Computed values

Within r²SCAN, NpH3 in Cmc21 is found to have a Pugh's ratio B/G of 1.26, a longitudinal elastic wave velocity (v_l) of 3.68 km s⁻¹, a v_t of 2.28 km s⁻¹, an average sound velocity of 2.52 km s⁻¹, a Debye characteristic temperature of 344 K and a glass limit of κ_lat of 0.97 W m⁻¹ K⁻¹.
Within r2SCAN+U shifted to the HSE06 gap, BiFe2SnO6 in P1 is found to have an index of refraction at 589 nm almost perpendicular to the ab-plane of 2.36, a n (λ = 589 nm, E at 37° to a) of 2.42 and a refractive index at 589 nm in a direction 8° from the b axis of 2.43.
Within r²SCAN, Rb3GeF7 in P4/mbm is found to have an average volume per atom of 17.1 Å3/atom.
GdCBr in C2/m was studied in r2SCAN+rVV10, where its average volume per atom equals 22.1 Å3/atom.
Within r²SCAN, Ca2Mo3As3 in P-6m2 (remark: metallic, and in good metals electrons carry most of the heat) is found to have a Pugh's ratio B/G of 2.22, a longitudinal elastic wave velocity (v_l) of 4.64 km s⁻¹, a v_t of 2.46 km s⁻¹, an average sound velocity of 2.75 km s⁻¹, a Debye characteristic temperature of 297 K and a glass limit of κ_lat of 0.70 W m⁻¹ K⁻¹.
Pb2TiO(SeO3)2ClF in P21 was studied in r²SCAN, where its size of the Cl NMR quadrupolar coupling C_Q equals 4.45 MHz, its frequency of the uppermost Cl NQR line equals 2.28 MHz, its principal EFG component V_zz at the F site equals 4.93 ×10²¹ V/m² and its asymmetry parameter of the electric field gradient at F equals 0.24.
Within r2SCAN+rVV10, NbS4I in C2/c is found to have a calculated band gap including spin-orbit coupling of 0.00 eV.
Within r2SCAN+rVV10, InBr2Cl in C2 is found to have a ∂E_g/∂p of -49.5 meV/GPa, a calculated volumetric deformation potential of the energy gap of 0.76 eV, a calculated dE_g^dir/d ln V of 0.81 eV and a bulk modulus under hydrostatic loading of 15.3 GPa.